Simulation summary

monoclinic hafnium oxide in P21/c, La dopant on a Hf site paired with an interstitial Cu atom (La_{Hf}–Cu_{i}), spin-polarized, total moment 0 μB at charge state +2 and 1 μB at charge state +1, not the lowest-energy structure but a metastable one at charge state +1 by DD-r2SCAN (remark: the host also self-traps holes; such barriers missed their lab check, and real ones can be far lower) → classical activation energy for hole capture at charge +1, from the CC diagram 0.01 eV, nonradiative hole capture barrier in the Marcus approximation, charge state +1 before capture 0.01 eV
Mo on the Sc site at the Σ11 (113)[1-10] symmetric tilt GB in L1_2 Al3Sc, 1.81 solutes per nm² of boundary by r²SCAN → d_min(Mo-Al) 2.64 Å, d_min(Mo-Sc) 2.92 Å, net Bader charge of the Mo solute atom -1.79 e, expansion normal to the boundary relative to the clean boundary -0.10 Å
amorphous In-Ga-Zn oxide (In:Ga:Zn = 3:2:1), O atom (bonded to 3 In and 1 Zn at 1.96 to 2.22 Å), defect-free, quenched sample 5 by r2SCAN with semicore states (remark: such values missed their lab check; a learned potential made the glass) → nuclear quadrupole coupling constant C_Q of ¹⁷O 1.81 MHz
oxidation of the SiGe model compound Ge(SiH3)3–H at the Ge–H bond with ClO⁻ in aqueous solution, +3 explicit H2O, 1 M etchant, 1-step oxidation by ωB97M-V/SMD//B3LYP-D4 (remark: this method missed its lab check; B3LYP-D4 and ωB97M-V disagree, so the saddle may be misplaced; only the oxidant's O transfer was searched, and its Cl transfer may be much faster; ωB97M-V's barriers for Ge and SiGe are far above those from measured etch rates) → overall free-energy barrier ΔG‡ (25 °C, largest climb from the reactants or any earlier minimum) 113.1 kJ/mol, log10 of the Eyring rate constant per bond (s⁻¹) at 25 °C and 1 M etchant -7.0, decimal logarithm of the second-order Eyring rate coefficient per bond in dm³ mol⁻¹ s⁻¹ at 25 °C and infinite dilution -7.0